Simulation summary

ωB97M-V//ωB97X-D3(BJ) run on the gas-phase silylation Al(CH3)2Cl + Si2Cl6 → Al(SiCl3)(CH3)Cl + SiCl3CH3 (remark: not checked against measurements) finished: ΔH‡(298 K) relative to separated reactants on the singlet surface = 99.3 kJ/mol
CCSD(T)//ωB97X-D3(BJ) run on the gas-phase protolysis Sn(CH3)4 + HI → Sn(CH3)3I + CH4 (remark: the same calculation in ωB97M-V missed its lab check on activation energies; its basis overbinds saddles with such heavy atoms, so the barrier is probably too low) finished: ΔH‡(298 K) relative to separated reactants on the singlet surface = 81.1 kJ/mol
r2SCAN-D4//ωB97X-D3(BJ) run on gas-phase reaction of MoOCl3 with HN(CH3)2 giving MoO(N(CH3)2)Cl2 and HCl (remark: the same calculation in ωB97M-V missed its lab check on activation energies) finished: 298 K activation enthalpy for the doublet channel measured from the separated-reactant asymptote = 4.5 kJ/mol
ωB97M-V//ωB97X-D3(BJ) run on the gas-phase protolysis TaH3Cp2 + HCOOH → TaH3(HCOO)Cp + CpH (remark: this method missed its lab check on activation energies; part of the path wasn't followed, so the barrier may be higher) finished: ΔH‡(298 K) relative to separated reactants on the singlet surface = 152.9 kJ/mol
PBE0-D3(BJ)//ωB97X-D3(BJ) run on gas-phase oxidative addition Ir(C2H4)(acac) + CH3OH -> IrH(C2H4)(CH3O)(acac) (acac = acetylacetonate), acac: acetylacetonate (remark: the same calculation in ωB97M-V missed its lab check on activation energies) finished: ΔH‡(298 K) relative to separated reactants on the singlet surface = -55.9 kJ/mol
PW6B95-D3(BJ)//ωB97X-D3(BJ) run on the gas-phase protolysis Mo((CH3)3CN)2(N(CH3)2)2 + N2H4 → Mo((CH3)3CN)2(N(CH3)2)(NH2NH) + HN(CH3)2 (remark: the same calculation in ωB97M-V missed its lab check on activation energies) finished: ΔH‡(298 K) relative to separated reactants on the singlet surface = 41.5 kJ/mol
PBE0-D3(BJ)//ωB97X-D3(BJ) run on homogeneous gas reaction in which Si(CH3)4 and GeH4 swap ligands to yield SiH(CH3)3 and GeH3CH3 (remark: not checked against measurements) finished: ΔH‡(298 K) relative to separated reactants on the singlet surface = 325.3 kJ/mol
ωB97M-V//ωB97X-D3(BJ) run on reaction of gaseous SiH(N(CH3)2)3 with Si2H6 to give SiH2(N(CH3)2)2 and CH3N(CH3)SiH2SiH3 (remark: not checked against measurements) finished: ΔH‡(298 K) relative to separated reactants on the singlet surface = 90.7 kJ/mol
ωB97M-V//ωB97X-D3(BJ) run on gas-phase ligand exchange TiHCpCl2 + SiH4 → TiH2CpCl + SiH3Cl (remark: not checked against measurements; the saddle lies below the separated products) finished: ΔH‡(298 K) relative to separated reactants on the singlet surface = 89.8 kJ/mol
PBE0-D3(BJ)//ωB97X-D3(BJ) run on homogeneous gas-phase protolytic reaction between Mo(CH2CHCH2)4 and HCOOH producing Mo(CH2CHCH2)3(HCOO) and CH3CHCH2 (remark: the same calculation in ωB97M-V missed its lab check on activation energies; part of the path wasn't followed, so the barrier may be higher) finished: ΔH‡(298 K) relative to separated reactants on the singlet surface = 96.7 kJ/mol
PBE0-D3(BJ)//ωB97X-D3(BJ) run on abstraction reaction H + Sc(N(CH3)2)3 → Sc(CH3NCH2)(N(CH3)2)2 + H2 (gas phase) (remark: the same calculation in ωB97M-V missed its lab check on activation energies) finished: 298 K activation enthalpy for the doublet channel measured from the separated-reactant asymptote = -42.8 kJ/mol
PW6B95-D3(BJ)//ωB97X-D3(BJ) run on the gas-phase protolysis Rh(CH2CHCHCH2)Cp + CH3CH2OH → Rh(CH2CHCHCH2)(CH3CH2O) + CpH (remark: the same calculation in ωB97M-V missed its lab check on activation energies; the saddle lies below the separated products) finished: ΔH‡(298 K) relative to separated reactants on the singlet surface = 140.2 kJ/mol
ωB97M-V//ωB97X-D3(BJ) run on homogeneous gas reaction in which Sn(CH3)4 and BH3 swap ligands to yield SnH(CH3)3 and BH2CH3 (remark: not checked against measurements) finished: ΔH‡(298 K) relative to separated reactants on the singlet surface = 15.9 kJ/mol
ωB97M-V//ωB97X-D3(BJ) run on gas-phase oxidative addition Rh(C2H4)2(acac) + CH3OH -> RhH(C2H4)2(CH3O)(acac) (acac = acetylacetonate), acac: acetylacetonate (remark: this method missed its lab check on activation energies) finished: ΔH‡(298 K) relative to separated reactants on the singlet surface = 160.1 kJ/mol
r2SCAN-D4//ωB97X-D3(BJ) run on gas-phase abstraction Ir(EtCp)(CO)2 + Cl → Ir(cyclo[C(CH2CH2)CHCHCHCH])(CO)2 + HCl (remark: the same calculation in ωB97M-V missed its lab check on activation energies; the saddle lies below the separated products) finished: 298 K activation enthalpy for the doublet channel measured from the separated-reactant asymptote = -46.4 kJ/mol
ωB97M-V//ωB97X-D3(BJ) run on homogeneous gas-phase protolytic reaction between W(CH3)5F and HF producing W(CH3)4F2 and CH4 (remark: this method missed its lab check on activation energies) finished: ΔH‡(298 K) relative to separated reactants on the singlet surface = 15.2 kJ/mol
PBE0-D3(BJ)//ωB97X-D3(BJ) run on homogeneous gas-phase protolytic reaction between Ga(CH3)2Cl and HCl producing Ga(CH3)Cl2 and CH4 (remark: the same calculation in ωB97M-V missed its lab check on activation energies) finished: ΔH‡(298 K) relative to separated reactants on the singlet surface = 24.7 kJ/mol
PW6B95-D3(BJ)//ωB97X-D3(BJ) run on HF oxidative addition at Rh(Me-amd)(CO) forming RhH(Me-amd)F(CO) in the gas phase, Me-amd: N,N'-dimethylacetamidinate (remark: the same calculation in ωB97M-V missed its lab check on activation energies) finished: ΔH‡(298 K) relative to separated reactants on the singlet surface = 12.7 kJ/mol
PW6B95-D3(BJ)//ωB97X-D3(BJ) run on homogeneous gas-phase protolytic reaction between TiCl3F and HF producing TiCl2F2 and HCl (remark: the same calculation in ωB97M-V missed its lab check on activation energies) finished: ΔH‡(298 K) relative to separated reactants on the singlet surface = 29.3 kJ/mol
PBE0-D3(BJ)//ωB97X-D3(BJ) run on homogeneous gas reaction in which TaHBr4 and SiH4 swap ligands to yield TaH2Br3 and SiH3Br (remark: not checked against measurements) finished: ΔH‡(298 K) relative to separated reactants on the singlet surface = 73.7 kJ/mol
PW6B95-D3(BJ)//ωB97X-D3(BJ) (ωB97X-V for some structures) run on homogeneous gas reaction in which RuOF4 and Al(C2H5)3 swap ligands to yield RuO(C2H5)F3 and Al(C2H5)2F (remark: not checked against measurements) finished: ΔH‡(298 K) relative to separated reactants on the singlet surface = -60.4 kJ/mol
ωB97M-V//ωB97X-D3(BJ) run on bimolecular gas-phase addition step HI + VOCl3 → V(OH)Cl3I (remark: not checked against measurements) finished: ΔH‡(298 K) relative to separated reactants on the singlet surface = 115.0 kJ/mol
PBE0-D3(BJ)//ωB97X-D3(BJ) run on homogeneous gas reaction in which GeH4 and AlI3 swap ligands to yield GeH3I and AlHI2 (remark: not checked against measurements) finished: ΔH‡(298 K) relative to separated reactants on the singlet surface = 70.5 kJ/mol
PBE0-D3(BJ)//ωB97X-D3(BJ) run on homogeneous gas reaction in which Al(C2H5)2Cl and Zn(C2H5)2 swap ligands to yield Al(C2H5)3 and Zn(C2H5)Cl (remark: not checked against measurements; the saddle lies below the separated products) finished: ΔH‡(298 K) relative to separated reactants on the singlet surface = -13.8 kJ/mol
CCSD(T)//ωB97X-D3(BJ) run on the gas-phase ligand exchange HfH3F + SiH4 → HfH4 + SiH3F (remark: not checked against measurements; the saddle lies below the separated products; its basis overbinds saddles with such heavy atoms, so the barrier is probably too low) finished: ΔH‡(298 K) relative to separated reactants on the singlet surface = 104.2 kJ/mol
PBE0-D3(BJ)//ωB97X-D3(BJ) run on homogeneous gas-phase protolytic reaction between SiClF2CH3 and HF producing SiClF3 and CH4 (remark: the same calculation in ωB97M-V missed its lab check on activation energies) finished: ΔH‡(298 K) relative to separated reactants on the singlet surface = 140.8 kJ/mol
CCSD(T)//ωB97X-D3(BJ) run on vapor-phase abstraction reaction of Al(CH3)3 with oxygen atoms producing Al(CH2)(CH3)2 and OH (remark: the same calculation in ωB97M-V missed its lab check on activation energies; the saddle lies below the separated products) finished: ΔH‡(298 K) relative to separated reactants on the triplet surface = -102.4 kJ/mol
r2SCAN-D4//ωB97X-D3(BJ) run on homogeneous gas reaction in which ScBr3 and SiCl(CH3)3 swap ligands to yield ScBr2Cl and SiBr(CH3)3 (remark: not checked against measurements; the saddle lies below the separated products) finished: ΔH‡(298 K) relative to separated reactants on the singlet surface = -1.0 kJ/mol
PW6B95-D3(BJ)//ωB97X-D3(BJ) run on the gas-phase protolysis RhF6 + HN(CH3)2 → Rh(N(CH3)2)F5 + HF (remark: the same calculation in ωB97M-V missed its lab check on activation energies) finished: Δ‡H at 298 K (quartet path, vs. separated reactants) = -120.8 kJ/mol
PW6B95-D3(BJ)//ωB97X-D3(BJ) run on abstraction reaction CH3 + Co(acac)2 → CH4 + Co(CH3C(O)CHC(CH2)O)(acac) (gas phase), acac: acetylacetonate (remark: the same calculation in ωB97M-V missed its lab check on activation energies) finished: activation enthalpy at 298 K (from separated reactants, quintet path) = 28.3 kJ/mol
PBE0-D3(BJ)//ωB97X-D3(BJ) run on the gas-phase oxidative addition Pt(CH3)2(CO) + CH3OH → PtH(CH3O)(CH3)2(CO) (remark: the same calculation in ωB97M-V missed its lab check on activation energies) finished: ΔH‡(298 K) relative to separated reactants on the singlet surface = 102.2 kJ/mol